## pristine amorphous HfO$_{2}$ surface, etch step (*F)3(*O)2(*OH)HfF → the surface without it + HfF4(g) (HfF4 leaving; once the site has reacted with 4 HF), 1.19 nm² surface cell
ωB97M-V//r2SCAN+rVV10 results
remark: not checked against measurements; one patch of a glass that a learned potential made; the products lie above the transition state; the saddle covers only part of the step
activation barrier: 2.08 eV
overall barrier (largest rise from any state to a later one, desorption included): 4.20 eV

## Co substituting for Al at the Σ3 (112)[1-10] symmetric tilt grain boundary in CsCl-type NiAl, 1.24 solute atoms per nm²
PBEsol + Landauer transport results
remark: the same calculation in r2SCAN missed its lab check on pure metals' clean boundaries; the functionals differ widely on the added resistance; what a magnetic solute adds depends strongly on the functional; may not be converged
specific resistance added to the clean boundary's: 0.131 fΩ m²
specific resistance: 0.412 fΩ m²
mean electron reflection probability: 30.2 %
Landauer conductance per area: 0.7332 ×10¹⁵ S/m²

## addition reaction WOF$_{4}$ + SiH$_{4}$ → W(SiH$_{3}$)(OH)F$_{4}$ in the gas phase
PW6B95-D3(BJ)//ωB97X-D3(BJ) results
remark: not checked against measurements
reaction enthalpy at 298 K: 107.2 kJ/mol

## indium monoarsenide, As vacancy, +1 charge state, 1 × 10²⁰ defects per cm³, excluding phonon scattering by free carriers
PBEsol (partly with r2SCAN force constants) + T-matrix and Boltzmann transport results
remark: the same calculation in r2SCAN missed its lab check on dopants that give free carriers; the defect's scattering is probably a little low; the host's gap nearly or wholly closes in this functional; a lower structure may have been missed; this charge state may not be the stable one
lattice thermal conductivity at 300 K (free paths limited by boundaries to 20 nm): 2.07 W/(m K)
lattice thermal conductivity at 300 K (free paths limited by boundaries to 100 nm): 3.13 W/(m K)
lattice thermal conductivity at 300 K (free paths limited by boundaries to 1000 nm): 4.45 W/(m K)

## the reaction Ru(C6H6)(tmm)* + O* → Ru(cyclo[CCHCHCHCHCH])(tmm)* + OH* on Ru(0001), tmm: trimethylenemethane
rev-vdW-DF2 results
remark: this method puts whole depositions too far uphill
reaction energy (each species adsorbed separately): -2.45 eV

## amorphous InGaZnO$_{4}$, O atom (bonded to 1 In and 3 Zn; to 2 In and 2 Zn without the defect; 2.50 Å from the defect) at an O vacancy holding two H (charge 0; as two H on metals; the missing O was bonded to 1 In and 2 Ga; nearest metals Ga at 2.0 Å, Ga at 2.0 Å, In at 2.4 Å, Zn at 2.9 Å and Zn at 3.0 Å)
LAK on r2SCAN geometries results
remark: such values missed their lab check; a learned potential made the glass
quadrupole coupling C_Q of ¹⁷O: 2.49 MHz

## stack of MoS2, MoS2 and WS2 (bottom to top) in AbA BcB CaC stacking, site letters run upward, cations lowercase and anions uppercase, layers constrained to equal in-plane lattice constants
rev-vdW-DF2 results
remark: not checked against measurements
valence band maximum relative to the vacuum above: -5.573 eV
conduction band minimum relative to the vacuum above: -4.521 eV

## B19 MoIr in Pmma, (010) top surface, current in that plane and perpendicular to [100], single crystal with fully diffuse surfaces
r2SCAN + a Boltzmann size-effect model results
remark: not checked against measurements; its bulk resistivity comes from a calculation that missed its lab check; the phonons aren't converged
thin-film resistivity at 295 K (5 nm thick): 19.5 μΩ cm
thin-film resistivity at 295 K (10 nm thick): 15.3 μΩ cm
thin-film resistivity at 295 K (20 nm thick): 13.2 μΩ cm